Simulation summary

r²SCAN run on Mn₂RhGe (F4̄3m, No. 216) finished: electrons per atom (filled shells, Mn 3d) = 5.6, band centre from the Fermi level (filled shells, Mn 3d) = -3.33 eV, electrons per atom (filled shells, Rh 4d) = 8.5, band centre from the Fermi level (filled shells, Rh 4d) = -2.99 eV, electrons per atom (filled shells, Ge 4s) = 1.5, band centre from the Fermi level (filled shells, Ge 4s) = -9.89 eV
r²SCAN run on Cu₂AgAu₂Zn₂ (C2/m, No. 12) finished: electrons per atom (filled shells, Zn 3d) = 10, band centre from the Fermi level (filled shells, Zn 3d) = -7.72 eV
r²SCAN run on Y₂GaSe (R3̄m, No. 166) finished: electrons per atom (filled shells, Se 4p) = 4.6, band centre from the Fermi level (filled shells, Se 4p) = -4.49 eV
r²SCAN run on Ca₂CoIr₃Ga₄ (P4̄m2, No. 115) finished: electrons per atom (filled shells, Co 3d) = 7.8, band centre from the Fermi level (filled shells, Co 3d) = -1.94 eV, electrons per atom (filled shells, Ir 5d) = 8.3, band centre from the Fermi level (filled shells, Ir 5d) = -2.52 eV, electrons per atom (filled shells, Ga 4s) = 1.3, band centre from the Fermi level (filled shells, Ga 4s) = -6.98 eV
r²SCAN+U run on vanadium(IV) carbonate (C2/c, No. 15) finished: electrons per atom (filled shells, V 3d) = 2.9, band centre from the valence band top (filled shells, V 3d) = -3.76 eV, electrons per atom (filled shells, C 2p) = 1.4, band centre from the valence band top (filled shells, C 2p) = -6.92 eV, electrons per atom (filled shells, O 2p) = 4.7, band centre from the valence band top (filled shells, O 2p) = -4.20 eV
r²SCAN+rVV10 run on RbPuSe₄ (P4/nbm, No. 125) finished: electrons per atom (filled shells, Rb 4p) = 6.0, band centre from the valence band top (filled shells, Rb 4p) = -11.23 eV, electrons per atom (filled shells, Pu 6d) = 2.2, electrons per atom (filled shells, Pu 5f) = 5.3, band centre from the valence band top (filled shells, Pu 5f) = -0.77 eV, electrons per atom (filled shells, Se 4p) = 4.4
r²SCAN run on Mg₂CuIn₃ (Cmcm, No. 63) finished: electrons per atom (filled shells, Cu 3d) = 9.8, band centre from the Fermi level (filled shells, Cu 3d) = -3.21 eV, electrons per atom (filled shells, In 5s) = 1.4, band centre from the Fermi level (filled shells, In 5s) = -5.52 eV, electrons per atom (filled shells, In 5p) = 2.6, band centre from the Fermi level (filled shells, In 5p) = -3.10 eV
r²SCAN run on Cu₃Nb(PO₄)₄ (Pm, No. 6) finished: electrons per atom (filled shells, O 2p) = 5.0, band centre from the Fermi level (filled shells, O 2p) = -4.07 eV
r²SCAN+rVV10 run on RbCuZnSe₂ (Cmme, No. 67) finished: electrons per atom (filled shells, Rb 4p) = 6.0, band centre from the valence band top (filled shells, Rb 4p) = -11.34 eV, electrons per atom (filled shells, Cu 3d) = 9.8, band centre from the valence band top (filled shells, Cu 3d) = -1.51 eV, electrons per atom (filled shells, Zn 3d) = 10, band centre from the valence band top (filled shells, Zn 3d) = -6.82 eV
r²SCAN+rVV10 run on K₃LiU₂S₆ (C2/m, No. 12) finished: electrons per atom (filled shells, K 3p) = 6.0, band centre from the Fermi level (filled shells, K 3p) = -14.48 eV, electrons per atom (filled shells, U 6d) = 2.4, electrons per atom (filled shells, U 5f) = 2.9, band centre from the Fermi level (filled shells, U 5f) = -1.21 eV, electrons per atom (filled shells, S 3p) = 4.7
r²SCAN run on CaYCuS₃ (Pnma, No. 62) finished: electrons per atom (filled shells, Y 4d) = 1.9, electrons per atom (filled shells, Cu 3d) = 9.7, band centre from the valence band top (filled shells, Cu 3d) = -2.15 eV, electrons per atom (filled shells, S 3p) = 5.0, band centre from the valence band top (filled shells, S 3p) = -3.19 eV
r²SCAN run on TiVMoCo (P4mm, No. 99) finished: electrons per atom (filled shells, Co 3d) = 7.8, band centre from the Fermi level (filled shells, Co 3d) = -2.41 eV
r²SCAN+rVV10 run on Tl₃CeU₂Te₆ (C2/m, No. 12) finished: electrons per atom (filled shells, U 6d) = 2.1, electrons per atom (filled shells, U 5f) = 3.2, band centre from the valence band top (filled shells, U 5f) = -0.33 eV, electrons per atom (filled shells, Te 5s) = 1.7, band centre from the valence band top (filled shells, Te 5s) = -11.18 eV, electrons per atom (filled shells, Te 5p) = 4.4
r²SCAN+rVV10 run on Sc2BiTe (Pbcm) finished: electrons per atom (filled shells, Te 5s) = 1.7, band centre from the Fermi level (filled shells, Te 5s) = -12.59 eV, electrons per atom (filled shells, Te 5p) = 4.7, band centre from the Fermi level (filled shells, Te 5p) = -4.28 eV
r²SCAN+rVV10 run on C₂₀H₂₆N₄NiO₈ (P1̄, No. 2) finished: electrons per atom (filled shells, C 2p) = 2.7, band centre from the valence band top (filled shells, C 2p) = -6.14 eV, electrons per atom (filled shells, O 2p) = 4.5, band centre from the valence band top (filled shells, O 2p) = -5.16 eV
r²SCAN run on Pt₂Cu₅Ga (Pbam, No. 55) finished: electrons per atom (filled shells, Ga 4p) = 2.5, band centre from the Fermi level (filled shells, Ga 4p) = -4.76 eV